the reaction Ru(acac)2(CO)2* → Ru(CH3C(O)CHC(CH2)O)(acac)(CO)2* + H* on Ru(0001) precovered with 1.3 acac per nm², 1.59 nm² cell, acac: acetylacetonate by harmonic transition-state theory on rev-vdW-DF2 (remark: this method missed its lab check on clean surfaces' barriers; the barrier may be too high, as the path starts above the reactants' lowest state; may be too fast, as any rise to the separated fragments isn't counted) => log10 kf(200 °C) in s⁻¹ 8.0, log10 kf(300 °C) in s⁻¹ 8.9, log10 kf(400 °C) in s⁻¹ 9.6